DFT results

crystal & system & method & remark & energy change per molecule on reaction of the gas with the uncoated surface (negative if energy is released) [eV] & bare-substrate work function [eV] \\
\hline
pristine Cu(100) & ordered monolayer of the carboxylic acid C7H6O2 (R-COOH → RCOO* + ½ H2, R = phenyl), packing density 3.94 molecules/nm², 2 per supercell & BEEF-vdW on rev-vdW-DF2 geometries & not checked against measurements & -0.90 & 4.77 \\